Simulation summary

At the r2SCAN meta-GGA level, Sn2O3 (tin sesquioxide) (R3m) shows a formation energy per atom of -1.50 eV atom⁻¹.

At the r2SCAN meta-GGA level, NaSr4B3N6 (Im-3m) shows a calculated smallest direct gap of 3.32 eV.

At the r2SCAN meta-GGA level, the rubidium bismuth fluoride RbBi2F7 (Cmm2) shows an atomic volume of 18.0 Å^3/atom.

At the r2SCAN meta-GGA level, SrB2S4 (Cc) shows a formation energy per atom of -1.09 eV atom⁻¹.